Mg<sub>7</sub>Fe(O<sub>2</sub>)<sub>8</sub> (R-3) by r²SCAN → bulk modulus 145 GPa
Mg3InGaO6 (R3m), (10-11) surface by r²SCAN → surface energy 1.24 J/m2
Tl<sub>2</sub>ZnSnTe<sub>4</sub> (I-42m) by HSE → formation energy -0.39 eV/atom
Sc5Bi4Te (I4/m) by r2SCAN+rVV10 → elongation of the equilibrium shape 1, flatness of the equilibrium shape 1, mean surface energy of the equilibrium shape 0.62 J/m², formation energy of a 5 nm particle -0.809 eV per atom, sphericity of the equilibrium shape 0.81
KAgTe (P6<sub>3</sub>/mmc) by HSE → calculated least direct gap 1.35 eV, calculated band gap with spin-orbit coupling 1.15 eV
Ni<sub>2</sub>FeO<sub>4</sub> (Fd-3m), (310)-oriented surface by RPBE → adsorption energy of H by RPBE -1.20 eV, adsorption energy of Cl by RPBE -0.41 eV, adsorption energy of H less that of Cl by RPBE -0.78 eV
Ca<sub>2</sub>Pt<sub>2</sub>Ge (C2/c), neutral V<sub>Ca</sub> center, Ca-rich by LDA → formation energy 2.68 eV
Sb<sub>2</sub>Se<sub>2</sub>S (Pnma), (101)-oriented surface by r2SCAN+rVV10 → surface energy 0.25 J/m2
TiS<sub>2</sub> (R-3m), Mg<sub>i</sub> center by a hydrogen-like model (on r2SCAN+rVV10's band mass) (remark: a hydrogen-like estimate) → defect's donor level, below the conduction-band bottom 0.00 eV, defect's deepest level, from the nearer band edge 0.02 eV
Ba(SCN)Cl (P2<sub>1</sub>/m) by r²SCAN → shear modulus 14 GPa, Young's modulus 35 GPa
Ca<sub>2</sub>MnF<sub>6</sub> (P4<sub>2</sub>/mnm), (111)-oriented surface by r2SCAN+U → surface energy 0.63 J/m2
Cu3Sn3S8 (R-3m) by r2SCAN+rVV10 → volume 19.5 Å³/atom
Zr<sub>3</sub>Zn<sub>3</sub>N (Fd-3m), element: Zn by r²SCAN → mean binding energy of the Zn 1.77 eV, mean voltage for removing all the Zn 0.89 V, swelling with the Zn, against the emptied crystal 4.5 %, energy above rivals with all the Zn removed 881 meV per atom
Ag<sub>2</sub>BeSiS<sub>4</sub> (I-4) by r²SCAN → formation energy -0.66 eV/atom
ScPd<sub>4</sub>In<sub>3</sub> (I4/mmm) by r²SCAN → calculated band gap 0.00 eV
K<sub>2</sub>CuP (Cmcm) by HSE → calculated least direct gap 2.01 eV
Cu<sub>6</sub>TaNbS<sub>8</sub> (P-4m2) by r²SCAN → magnetic moment 0.00 μB/atom
CuHf<sub>6</sub>N<sub>4</sub> (Cmcm), (013)-oriented surface by r²SCAN → surface energy 2.14 J/m2
TiNi2Rh (P4/mmm), (111) surface by r²SCAN → surface energy 2.43 J/m2
Sc<sub>2</sub>NS (R-3m), (10-14)-oriented surface by the study of adsorption in HSE06+D4 (starting from r2SCAN's structures) → adsorption energy of H by HSE06+D4 -0.25 eV, adsorption energy of Cl by HSE06+D4 -2.37 eV, adsorption energy of H less that of Cl by HSE06+D4 2.12 eV
UZrC<sub>2</sub> (R-3m) by LDA → formation energy -0.49 eV/atom
ScCu (Pnma), (001)-oriented surface by r²SCAN → work function 3.51 eV
La<sub>23</sub>PtAl<sub>72</sub> (P-6m2) by GGA-PBEsol → formation energy -0.40 eV/atom
CaZrPt<sub>2</sub>As<sub>2</sub> (P6<sub>3</sub>/mmc) by r²SCAN → density 9.40 g/cm³, energy above competing phases 35 meV/atom, cohesive energy 5.29 eV/atom, states at Fermi level 0.38 per eV per atom
Ti3GaC2 (P63/mmc), dilute W solute by r²SCAN → heat of solution of W -0.55 eV, heat of solution of W at saturation -0.37 eV, change of volume by one atom of W -1.2 Å³
HgTeO<sub>3</sub> (P-1) by r²SCAN → mass that the first step gives off as O2 2.1 %
Al<sub>2</sub>SiSe (I-42d) by r2SCANh → volume 23.3 Å³/atom
K<sub>2</sub>MgCl<sub>4</sub> (I4/mmm) by TDDFT on the F centre (PBE0, in an embedded cluster) → mean energy of the F centre's absorption band by TDDFT 2.77 eV, photon energy of the lowest part of the F centre's band by TDDFT 2.632 eV, splitting of the F centre's band by TDDFT 0.21 eV
Ni-lizardite (Ni<sub>3</sub>Si<sub>2</sub>O<sub>5</sub>(OH)<sub>4</sub>) by r2SCAN+U+rVV10 → shear modulus 34 GPa, Young's modulus 90 GPa
Mn$_4$Cu$_3$CeO$_{12}$ (Im$\bar{3}$) by r²SCAN → density 6.37 g/cm³, energy above competing phases -3 meV/atom, cohesive energy 5.07 eV/atom, states at Fermi level 0.45 per eV per atom
Ca<sub>4</sub>Bi<sub>2</sub>O (I4/mmm) by DD-RSH-CAM with spin-orbit coupling → calculated band gap 1.01 eV
W<sub>15</sub>Ru<sub>48</sub>Al (Fmm2) by r²SCAN → calculated band gap 0.00 eV